Simulation summary

When a single Ru adatom on two layers of pseudomorphic Pd on Mo(110) is calculated with r2SCAN+rVV10 (remark: this method missed its lab check on metal adatoms; the added element's arrangement is assumed; one such structure, met by chance), the adsorption energy from the isolated gas-phase atom, surface-incorporated or rearranged configuration is -4.730 eV.
When a zero-bias junction of FE Hf₀.₅Zr₀.₅O₂(001) (Pca2_1) with W-terminated WN(0001) on both sides (8 cation planes thick, ordered alloy, NiAs-type WN strained to fit the film, abrupt single-domain model, polarization counted from cubic fluorite, planes counted from the interface that the polarization points away from) is calculated with r2SCAN+rVV10 (remark: not checked against measurements; the electrode is strained by up to 7.2%), the local cation–anion polar displacement normal to the interface at cation plane 2 is 0.26 angstrom, the local cation–anion polar displacement normal to the interface at cation plane 3 is 0.29 angstrom, the local cation–anion polar displacement normal to the interface at cation plane 4 is 0.29 angstrom, the local cation–anion polar displacement normal to the interface at cation plane 5 is 0.30 angstrom, the local cation–anion polar displacement normal to the interface at cation plane 6 is 0.30 angstrom and the local cation–anion polar displacement normal to the interface at cation plane 7 is 0.30 angstrom.
When a C atom (in C4H12N2Sn, which has no bond to the surface; bonded to 3 H and N; one of 4 alike) of reacted Sn(NMe2)4 (split into C7H21N3Sn (with CH3 from the slab, with no bond to the surface) and C2H6N (on Si)) on α-cristobalite-type SiO₂(101) with 4.9 CH₃/nm² attached to surface silicon atoms (coverage 0.61 per nm²) is calculated with HSE06 ΔSCF on r2SCAN+rVV10 geometries (remark: not checked against measurements; other products may be lower), the C 1s CLS w.r.t. C coordinated to 3 H and 1 N in a free Sn(NMe2)4 molecule is -0.96 eV.
We ran harmonic transition-state theory on r2SCAN+rVV10//rev-vdW-DF2 on Rh(C₂H₅)Cl₂* + H* → RhCl₂* + C₂H₆* on Rh(111) (remark: the same calculation in rev-vdW-DF2 missed its lab check on barriers; the slab's lower magnetic state isn't used) and found that its log10 of the forward rate constant in s⁻¹ at 200 °C, per site at unit coverages is 3.9, its log10 of the forward rate constant in s⁻¹ at 300 °C, per site at unit coverages is 5.6, its log10 of the forward rate constant in s⁻¹ at 400 °C, per site at unit coverages is 6.8 and its log10(k_rev/s⁻¹) at 300 °C, per site at unit coverages is 5.5.
When one Ir atom on free-standing monolayer h-BN with a single B vacancy, at 4% biaxial tension (where it lands, in a periodic sheet of 71 atoms) is calculated with r2SCAN+rVV10, the HOMO level, with the atom-side vacuum level as zero is -5.19 eV and the LUMO energy referenced to vacuum at the atom-bearing face is -2.88 eV.
When Ti adsorbed on free-standing single-layer GaS is calculated with rev-vdW-DF2 (remark: the same atoms are lower as another defect; an unsure charge correction; such values missed their lab check), the double acceptor level (-/2-) above Ev is 2.72 eV, the double acceptor level (-/2-) below Ec is -0.29 eV and the position of the -1/-2 defect transition level relative to E_vac is -3.73 eV.
We ran PBEsol on m-phase ZrO₂ (P21/c) with a germanium content of 6.25% of all cations (clamped to the polar phase's (001) plane at 0% biaxial strain, in its own lowest orientation, one quasi-random Zr30Ge2O64 cell) (remark: not checked against measurements) and found that its mean static relative permittivity at constant strain is 21.1, its out-of-plane static permittivity at fixed strain, long axis along the film normal and twofold axis in plane is 17.6, its mean optical dielectric constant is 5.32, its minimum principal value of the static relative permittivity tensor at fixed strain is 17.5, its second-largest principal static permittivity at constant strain is 22.7 and its ε_max^S (static, largest principal value) is 23.1.
We ran HSE06 on an O vacancy in the near-interface region of SiO₂ on polar-face 4H-SiC (3.8 Å into the amorphous SiO2 from interface 2, the C face, (000-1), of 4H-SiC against SiO2, at a site bonded to 2 Si) (remark: one site in one model; shallow levels aren't counted) and found that its lowest-formation-energy charge state with the Fermi level at the valence band edge of 4H-SiC is 2 e and its most stable charge state when EF lies at the CBM of 4H-SiC is 0.00 e.
We ran optB88-vdW//rev-vdW-DF2 on the reaction NiCp(NO)* → Ni(cyclo[CCHCHCHCH])(NO)* + H* on Ni/Si-terminated NiSi(111) (remark: this method puts whole depositions too far uphill) and found that its surface reaction energy ΔE, each adsorbate in its own cell is -0.08 eV.
When rutile TiO2 with 1 Bi for Ti and 1 interstitial H in 8 formula units (lowest arrangement found, stress-free, space group P1, the ideal rutile cell's axes a ≤ b) is calculated with r2SCAN+rVV10 (remark: not checked against measurements; undoped rutile TiO2 comes out much too soft; includes local shifts around the defects), the mean Ti polar displacement ⟨ua⟩ is 0.085 angstrom, the mean Ti polar displacement along the b axis is 0.059 angstrom and the average polar shift of Ti in the c direction is 0.006 angstrom.
When the reaction Si-N + NH3 → Si-NH2 + H-N of one molecule with one Si-N bond in Hf₂Si₂O₅N₂ (amorphous) (at one 1.7 Å bond picked as typical, with the attacked Si bonded to 2 O and 2 N, and the leaving N to 3 Si at angles of 122° and 123° to the bond, at the transition state) is calculated with r2SCAN+rVV10 (remark: a learned potential made the glass; the attacked bond doesn't fully break; a higher saddle may lie on the way), the atoms-in-molecules (AIM) charge on the Si undergoing attack is 3.16 e, the q_Bader(leaving N) is -2.14 e, the net atomic charge of the molecule's N from Bader analysis is -1.51 e and the Bader charge on the transferred H atom is 0.50 e.
When the gas-phase dissociative electron attachment e⁻ + CuF2 → CuF + F⁻ is calculated with PBE0-D3(BJ)//ωB97X-D3(BJ) (remark: not checked against measurements), the thermodynamic threshold (T = 0 K) is 0.59 eV.
When the Mn + Cs system (two neutral atoms in free space) (lowest electronic state found, relative to the separate atoms) is calculated with scalar-relativistic PBE0 (remark: not checked against measurements), the potential energy of interaction with the atoms 0.7 Å apart is 657.0 eV, the potential energy of interaction with the atoms 0.8 Å apart is 410.9 eV, the potential energy of interaction with the atoms 0.9 Å apart is 259.6 eV, the potential energy of interaction with the atoms 1 Å apart is 163.3 eV, the potential energy of interaction with the atoms 1.1 Å apart is 106.2 eV and the potential energy of interaction with the atoms 1.2 Å apart is 71.23 eV.
We ran r2SCAN+rVV10 on interstitial As in 1T-HfS2 (space group P-3m1) (remark: the guest may have taken a host atom's site) and found that its nearest-neighbour distance dNN of As (neighbour: S), charge +3 is 2.32 angstrom.
When a Zn atom (bonded to 4 O and 1 H; to 5 O without the defect; 2.02 Å from the defect) at an O vacancy holding two H (charge +2; as one H on metal and a hydroxyl; the missing O was bonded to 2 In and 2 Zn; nearest metals Zn at 1.9 Å, Zn at 2.0 Å, In at 2.3 Å, In at 2.7 Å and Ga at 3.5 Å) in amorphous InGaZnO₄ with a low mass density of 5.24 g cm⁻³ is calculated with HSE06 on r2SCAN geometries (remark: such values missed their lab check; a learned potential made the glass), the zinc-67 quadrupolar coupling C_Q is 39.8 MHz.
We ran LDA on polar orthorhombic (Pca21) HfO2 with Tm on 12.5% of the cation sites and compensating vacancies on 3.12% of the O sites (stress-free, one quasi-random Hf28Tm4O62 cell) (remark: not checked against measurements) and found that its mean optical dielectric constant is 5.01.
When gaseous SnH3⁻ (singlet, anion of: tin trihydride) is calculated with ωB97X-D3(BJ), the zero-point vibrational energy is 0.440 eV.
When a C atom (bonded to 3 H and Si, and to W of the surface) of intact adsorbed SiMe3(NHSiMe3) on clean W(110) surface (coverage 0.88 per nm²) is calculated with r2SCAN on r2SCAN+rVV10 geometries (remark: at best metastable, as a reacted form is lower), the ground-state q_Bader(C) is -0.87 e, the final-state Bader charge of C, including the core-hole charge is -1.49 e and the extra electrons in the adsorbate's Bader volumes with the core hole relative to the ground state (overestimate of charge transfer) is 0.49.
We ran HSE06 on a Si dangling bond (backed by three O) near the interface of SiO2 on Si(110) (4.3 Å into the amorphous SiO2 from interface 2, total charge 0, reaction: Si• + HF → Si-F + H) (remark: one path at one site in one model; the released atom ends up bonded, not free; may include a change elsewhere in the stack; the reactants have a lower arrangement; not checked against measurements) and found that its energy change from the isolated neutral dangling bond and gaseous HF to the initial state is 0.24 eV.
When Si randomly substituted for Hf in HfSi (space group Pnma, orthorhombic) (6.2 per 100 lattice sites, or 12% of the Hf sites) is calculated with PBEsol (remark: many defects may have changed form on relaxing; not fully relaxed), the electronic density of states at the Fermi energy, N(EF) is 0.36 states/(eV atom).
We ran r²SCAN on an In atom (bonded to 4 O; to 5 O without the defect; 3.82 Å from the defect) at an O vacancy holding one H (charge -1; as H on metal; the missing O was bonded to 1 In, 1 Ga and 2 Zn; nearest metals Ga at 1.7 Å, Zn at 2.1 Å, In at 2.5 Å, Zn at 2.9 Å and Zn at 3.5 Å) in a-InGaZnO (In:Ga:Zn = 4:2:3) (remark: such values missed their lab check, which had only other elements; a learned potential made the glass; it may ionize in a larger cell; metals trap two of the electrons, and in HSE06 such forms are almost never as stable as charge +1) and found that its ¹¹⁵In nuclear quadrupole coupling constant (C_Q) is 259 MHz and its quadrupolar asymmetry is 0.73.
When e + MoO₂Cl(OH) → Cl + MoO₂(OH)+ + 2e (dissociative ionization, gas phase) is calculated with B2GP-PLYP-D3(BJ)//ωB97X-D3(BJ) (remark: not checked against measurements), the thermodynamic threshold (T = 0 K) is 13.11 eV.
When gaseous iPrNH2 (name: isopropylamine) is calculated with ωB97M-V//ωB97X-D3(BJ), the vertical ionization energy is 9.39 eV and the adiabatic ionization potential is 8.62 eV.
When the reactant complex of the gas-phase ligand exchange Ir(acac)(CO)2 + AlI3 → IrI(CO)2 + Al(acac)I2 (singlet; acac: acetylacetonate) is calculated with r2SCAN-D4//ωB97X-D3(BJ) (remark: not checked against measurements), the relative enthalpy at 298 K (vs. separated reactants) is -80.1 kJ mol⁻¹.
We ran rev-vdW-DF2 on a (211)-oriented surface of Si₂W (space group I4/mmm, tetragonal) (outer planes as cut: Si/Si/W/Si at depths of 0.0/0.5/0.9/1.4 Å, axes: 3.2 × 3.2 × 7.9 Å) (remark: not checked against measurements) and found that its surface formation energy (at mid-range chemical potentials) is 2.60 J/m^2, its surface formation energy (Si-poor limit) is 2.72 J/m^2 and its surface formation energy (Si-rich limit) is 2.48 J/m^2.
We ran B2GP-PLYP-D3(BJ)//ωB97X-D3(BJ) on the gas-phase dissociative electron attachment e⁻ + Al(vinyl)Cl2 → AlCl2⁻ + C2H3 (remark: not checked against measurements) and found that its thermodynamic threshold (T = 0 K) is 1.67 eV.
We ran HSE06-D3//r2SCAN+rVV10 on AlMe3 adsorbed on a free monolayer of MoS2, with one top S in 16 missing (coverage 0.72 per nm², intact) (remark: not checked against measurements; counts from the monomer, though the vapour can be largely dimers) and found that its binding energy to the surface (negative if bound) is -0.89 eV.
We ran r2SCAN on r2SCAN+rVV10 geometries on a Cl atom (in ClH2Si; bonded to Si; accepting 3 H bonds from N) of the adsorbed product of the step N-H* + SiH2Cl2 → N-SiH2Cl* + HCl on AlN(10-10), with one NH2 on each top Al and one H on each top N (coverage 1.08 per nm²) (remark: the product may have lower forms) and found that its ground-state q_Bader(Cl) is -0.79 e, its final-state Bader charge of Cl, including the core-hole charge is 0.00 e and its extra electrons in the adsorbate's Bader volumes with the core hole relative to the ground state (overestimate of charge transfer) is 0.18.
When the gas-phase reaction [Y(vinyl)3]2 → 2 Y(vinyl)3 is calculated with ωB97M-V//PBE0-D3(BJ) (remark: not checked against measurements), the 298 K dissociation enthalpy is 205.7 kJ mol⁻¹, the Gibbs free energy of reaction at 298 K and 1 bar is 141 kJ mol⁻¹, the Gibbs free energy of reaction at 500 K and 1 bar is 98 kJ mol⁻¹ and the Gibbs free energy of reaction at 700 K and 1 bar is 58 kJ mol⁻¹.
We ran r2SCAN+rVV10 on the reaction N-H* + AlHMe2 → N-AlMe2* + H2 (AlHMe2 = hydridodimethylaluminium) on amorphous Si₃N₄ with surface densities of 4.3 NH₂ and 4.3 NH per nm² (1.16 nm² cell) (remark: one patch of a glass that a learned potential made; the slab has a lower form) and found that its H-H separation at the saddle point (bond formed in the reaction) is 0.95 angstrom, its Al–N separation at the saddle point for the bond that forms is 1.84 angstrom, its N–H separation at the saddle point for the bond that breaks is 1.41 angstrom, its Al–H separation at the saddle point for the bond that breaks is 1.77 angstrom, its lower bound on the imaginary frequency of the transition state is 485 cm^-1 and its zero-point correction to the TS energy referenced to the separated reactants is 0.00 eV.
When an In atom (bonded to 5 O at 2.05 to 2.23 Å) in a-InGaZnO (In:Ga:Zn = 5:1:3) (defect-free, quenched sample 3) is calculated with LAK on r2SCAN geometries (remark: such values missed their lab check, which had only other elements; a learned potential made the glass), the ¹¹⁵In nuclear quadrupole coupling constant (C_Q) is -161 MHz.
When the reaction Al(acac)Cl2* → Al(acac)Cl* + Cl* on Al-terminated θ-CuAl2(001) (acac: acetylacetonate) is calculated with harmonic transition-state theory on r2SCAN+rVV10//rev-vdW-DF2 (remark: the same calculation in rev-vdW-DF2 missed its lab check on barriers; the surface itself rearranges), the log10(k_rev/s⁻¹) at 300 °C, per site at unit coverages is 10.0.